With DFT-r2SCAN, we obtain for the nickel vacancy at the silicon-terminated (101) face of NiSi in the MnP structure (terminating atoms displaced, lowest energy found at the periodicity of the truncated bulk) (remark: not checked against measurements; may depend on the cell's size; this form of the face wouldn't be stable in equilibrium) an effective energy of formation at 300 °C with respect to the bulk stoichiometric crystal of -0.28 eV.
Calculations on the reaction Si-H + H2S → Si-SH + H2 of one molecule with one Si-H bond in hydrogenated amorphous silicon nitride (SiN:H) with 20% H (modelled as Si44N62H26) (at one 1.47 Å bond picked for a low transition state, with the attacked Si bonded to 1 H and 3 N, and the leaving H to 1 Si, in the product) with r2SCAN+rVV10 (remark: the glass is a bond-switching model) yield a distance of the molecule's sulfur atom from the attacked silicon atom of 2.13 Å.